DFT results

rev-vdW-DF2 predicts that Al(CH$_3$CH(CH$_2$)CH$_3$)2I/Al-terminated D0₂₃-ZrAl$_3$(110) (remark: some starts fell apart, so it may be short-lived) has a d(Al–I) in the adsorbate of 2.85 angstrom.